Calculated properties

According to HSE06 on r2SCAN geometries, an In atom (neighbours O at 2.13, 2.13, 2.14, 2.15 and 2.22 Å; nearest metal Ga at 3.10 Å; 2.49 Å from the defect) at an O vacancy with one H 4.0 Å away (charge 0; as H on metal; the missing O was bonded to 4 Zn; the metals nearest to the vacant site are Zn at 1.7 Å, Zn at 1.9 Å, Zn at 2.0 Å, In at 2.5 Å and Zn at 3.2 Å) in In-Ga-Zn oxide (amorphous, 5:1:6 metal atomic ratio) (remark: a learned potential made the glass; it may ionize in a larger cell; this form is never the stable one in HSE06) has an atomic s spin population ρ_s in the PAW sphere of 0.005 electrons, a p spin population ρ_p inside the atom's PAW sphere of 0.003 electrons and a d contribution to the atomic spin moment inside the PAW sphere of 0.001 electrons.

According to r2SCAN, an O atom (neighbours Zn at 1.96 Å (which has 4 O), Zn at 1.98 Å (4 O), Zn at 2.01 Å (5 O), In at 2.12 Å (4 O); 3.17 Å from the defect) at an O vacancy with one H 2.0 Å away (charge 0; as H on metal; the missing O was bonded to 2 In and 2 Zn; the metals nearest to the vacant site are Zn at 1.9 Å, In at 2.0 Å, In at 2.2 Å, Zn at 3.0 Å and Zn at 3.3 Å) in indium zinc oxide (amorphous, 1 In per 2 Zn) (remark: a learned potential made the glass; it may ionize in a larger cell; this form is never the stable one in HSE06) has an atomic s spin population ρ_s in the PAW sphere of 0.005 electrons and a p spin population ρ_p inside the atom's PAW sphere of 0.046 electrons.

According to LAK on r2SCAN geometries, an O atom (neighbours Ga at 1.87 Å (which has 4 O), Ga at 1.90 Å (5 O), In at 2.16 Å (3 O); 2.65 Å from the defect) at an O vacancy with one H 2.3 Å away (charge 0; as H on metal; the missing O was bonded to 2 In and 1 Ga; the metals nearest to the vacant site are Ga at 1.7 Å, In at 1.8 Å, In at 2.5 Å, Ga at 2.9 Å and Zn at 3.1 Å) in In-Ga-Zn oxide (amorphous, 2:3:1 metal atomic ratio) (remark: a learned potential made the glass; this form is never the stable one in HSE06) has an atomic s spin population ρ_s in the PAW sphere of 0.007 electrons and a p spin population ρ_p inside the atom's PAW sphere of 0.038 electrons.

At the HSE06 on r2SCAN geometries level, an O atom (neighbours Ga at 1.85 Å (which has 3 O), Ga at 1.91 Å (4 O), Ga at 2.04 Å (5 O); 2.05 Å from the defect) at an O vacancy with one H 2.0 Å away (charge 0; as H on metal; the missing O was bonded to 2 Ga and 1 Zn; the metals nearest to the vacant site are Ga at 1.6 Å, Zn at 2.1 Å, Ga at 2.3 Å, Ga at 3.1 Å and Zn at 3.1 Å) in amorphous In-Ga-Zn oxide (In:Ga:Zn = 1:2:1) (remark: a learned potential made the glass; this form is never the stable one in HSE06) shows an atomic s spin population ρ_s in the PAW sphere of 0.004 electrons and a p spin population ρ_p inside the atom's PAW sphere of 0.040 electrons.

At the r2SCAN level, a Ga atom (neighbours O at 1.83, 1.85, 1.88 and 1.91 Å; nearest metal Zn at 3.17 Å; 4.55 Å from the defect) at an O vacancy holding one H (charge 0; as H on metal; the missing O was bonded to 2 Ga and 1 Zn; nearest metals Ga at 1.5 Å, Zn at 2.0 Å, In at 3.0 Å, Zn at 3.2 Å and Zn at 3.3 Å) in In-Ga-Zn oxide (amorphous, 1:1:2 metal atomic ratio) (remark: a learned potential made the glass; this form is never the stable one in HSE06) shows an atomic s spin population ρ_s in the PAW sphere of 0.006 electrons, a p spin population ρ_p inside the atom's PAW sphere of 0.005 electrons and a d contribution to the atomic spin moment inside the PAW sphere of 0.001 electrons.

According to HSE06 on r2SCAN geometries, a Ga atom (neighbours O at 1.83, 1.84, 1.84 and 1.88 Å; nearest metal Ga at 2.77 Å; 2.72 Å from the defect) at an O vacancy holding one H (charge 0; as H on metal; the missing O was bonded to 2 In and 2 Zn; nearest metals Zn at 1.7 Å, Zn at 1.8 Å, Ga at 2.7 Å, In at 2.7 Å and Ga at 3.3 Å) in amorphous InGaZnO4 (cooled at 270 K/ps) (remark: a learned potential made the glass; it may ionize in a larger cell; this form is never the stable one in HSE06) has an atomic s spin population ρ_s in the PAW sphere of 0.005 electrons, a p spin population ρ_p inside the atom's PAW sphere of 0.005 electrons and a d contribution to the atomic spin moment inside the PAW sphere of 0.001 electrons.

According to HSE06 on r2SCAN geometries, an O atom (neighbours Ga at 1.82 Å (which has 5 O), Zn at 1.90 Å (4 O), In at 2.12 Å (6 O); 4.23 Å from the defect) at an O vacancy holding one H (charge 0; as H on metal; the missing O was bonded to 3 Ga and 1 Zn; nearest metals Ga at 1.7 Å, Ga at 1.9 Å, Ga at 2.5 Å, Zn at 2.7 Å and Ga at 3.6 Å) in In-Ga-Zn oxide (amorphous, 1:4:1 metal atomic ratio) (remark: a learned potential made the glass; it may ionize in a larger cell; this form is never the stable one in HSE06) has an atomic s spin population ρ_s in the PAW sphere of 0.009 electrons and a p spin population ρ_p inside the atom's PAW sphere of 0.046 electrons.

At the r2SCAN level, an O atom (neighbours Ga at 1.83 Å (which has 4 O), Ga at 1.84 Å (4 O), In at 2.16 Å (4 O); 3.11 Å from the defect) at an O vacancy holding one H (charge 0; as H on metal; the missing O was bonded to 1 In and 2 Ga; nearest metals Ga at 1.7 Å, In at 2.1 Å, Ga at 2.4 Å, In at 3.0 Å and Ga at 3.6 Å) in indium gallium oxide (amorphous, 1 In per 2 Ga) (remark: a learned potential made the glass; it may ionize in a larger cell; this form is never the stable one in HSE06) shows an atomic s spin population ρ_s in the PAW sphere of 0.006 electrons and a p spin population ρ_p inside the atom's PAW sphere of 0.032 electrons.

According to LAK on r2SCAN geometries, a Zn atom (neighbours O at 1.90, 1.96, 1.98 and 2.06 Å; nearest metal Zn at 3.00 Å; 2.45 Å from the defect) at an O vacancy with two H 3.8 and 4.0 Å away (charge +1; as unbonded H and H on metal; the missing O was bonded to 3 Ga; the metals nearest to the vacant site are Ga at 1.7 Å, Ga at 2.1 Å, Ga at 2.5 Å, Ga at 3.0 Å and Ga at 3.4 Å) in gallium zinc oxide (amorphous, 5 Ga per 1 Zn) (remark: a learned potential made the glass; this form is never the stable one in HSE06) has an atomic s spin population ρ_s in the PAW sphere of -0.004 electrons, a p spin population ρ_p inside the atom's PAW sphere of -0.003 electrons and a d contribution to the atomic spin moment inside the PAW sphere of 0.005 electrons.

At the r2SCAN level, an H atom (neighbours Ga at 1.63 Å (which has 4 O), Zn at 1.74 Å (3 O); nearest O at 2.62 and 2.67 Å) at an O vacancy holding one H (charge 0; as H on metal; the missing O was bonded to 2 Ga and 1 Zn; nearest metals Ga at 1.6 Å, Zn at 1.8 Å, Ga at 3.0 Å, Zn at 3.3 Å and Ga at 3.4 Å) in gallium zinc oxide (amorphous, 2 Ga per 1 Zn) (remark: a learned potential made the glass; this form is never the stable one in HSE06) shows an atomic s spin population ρ_s in the PAW sphere of 0.000 electrons.

At the LAK on r2SCAN geometries level, an In atom (neighbours O at 2.10, 2.13, 2.17, 2.21, 2.24 and 2.53 Å; nearest metal Ga at 3.02 Å; 5.0 Å from the defect) at an O vacancy with one H 3.4 Å away (charge 0; as H on metal; the missing O was bonded to 2 In and 2 Ga; the metals nearest to the vacant site are Ga at 1.9 Å, In at 2.0 Å, Zn at 2.2 Å, Ga at 2.9 Å and Zn at 3.7 Å) in In-Ga-Zn oxide (amorphous, 3:2:1 metal atomic ratio) (remark: a learned potential made the glass; this form is never the stable one in HSE06) shows an atomic s spin population ρ_s in the PAW sphere of 0.003 electrons, a p spin population ρ_p inside the atom's PAW sphere of 0.001 electrons and a d contribution to the atomic spin moment inside the PAW sphere of 0.000 electrons.

According to r2SCAN, an O atom (neighbours Zn at 1.92 Å (which has 4 O), Ga at 1.94 Å (4 O), In at 2.24 Å (4 O), In at 2.28 Å (5 O); 3.47 Å from the defect) at an O vacancy holding one H (charge 0; as H on metal; the missing O was bonded to 2 In and 1 Ga; nearest metals In at 2.1 Å, Ga at 2.2 Å, In at 2.4 Å, Zn at 3.8 Å and In at 3.9 Å) in In-Ga-Zn oxide (amorphous, 10:1:1 metal atomic ratio) (remark: a learned potential made the glass; it may ionize in a larger cell; this form is never the stable one in HSE06) has an atomic s spin population ρ_s in the PAW sphere of 0.008 electrons and a p spin population ρ_p inside the atom's PAW sphere of 0.063 electrons.